Computed values

Fe2 Ti1 Zn1 (P4/mmm) by DFT-r2SCAN -> ħω_p (intraband, unscreened) 4.55 eV, lowest unscreened intraband plasma energy over electric-field directions 4.02 eV, energy of the lowest plasmon mode 15.50 eV, absorptance averaged over the solar spectrum in the opaque limit 40 %, visible transmittance T_vis at a film thickness of 10 nm 19 %, spectral width of the indefinite-permittivity range 0.00 eV